{"formula": "CaMg2Zn9", "sg": "C2/m", "case": "Al substituting for Zn (site 2 of 3), 1 in 27", "xc": "hybrid DFT (HSE06)", "electronic DOS in a window of about ±0.4 eV centered on the Fermi energy [states/eV per atom]": 0.249}
{"formula": "Ti2MnFeRh2Al2", "sg": "P-4m2", "case": "neutral Mn-on-Rh antisite (site 1 of 2), 32-atom cell", "xc": "vdW-DF-cx", "electronic DOS in a window of about ±0.4 eV centered on the Fermi energy [states/eV per atom]": 0.714, "spin polarization near the Fermi level [%]": -50.32, "total spin magnetic moment of the cell [μB]": 5.474, "largest on-site spin moment [μB]": 1.644}
{"formula": "LaPtAlSi2", "sg": "I4mm, tetragonal", "xc": "DFT (PBEsol)", "electronic DOS in a window of about ±0.4 eV centered on the Fermi energy [states/eV per atom]": 0.342}
{"formula": "TaNi5", "sg": "P-1", "xc": "MS0", "electronic DOS in a window of about ±0.4 eV centered on the Fermi energy [states/eV per atom]": 0.911}
{"formula": "Pd11In5", "sg": "P2/m", "xc": "hybrid DFT (HSE06)", "electronic DOS in a window of about ±0.4 eV centered on the Fermi energy [states/eV per atom]": 0.224}
{"formula": "A15 Nb3Al", "sg": "Pm-3n", "case": "Y substituting for Nb, 1 in 24", "xc": "DFT (r2SCAN)", "electronic DOS in a window of about ±0.4 eV centered on the Fermi energy [states/eV per atom]": 1.104}
{"formula": "TaNbMo5P7", "sg": "P3m1, trigonal", "case": "As incorporated on the P sublattice (As_P) (site 2 of 7), 1 in 21", "xc": "DFT (r2SCAN)", "electronic DOS in a window of about ±0.4 eV centered on the Fermi energy [states/eV per atom]": 0.419}
{"formula": "Ti5IrGa2", "sg": "I4/mmm, tetragonal", "xc": "r2SCAN+SOC", "electronic DOS in a window of about ±0.4 eV centered on the Fermi energy [states/eV per atom]": 0.775}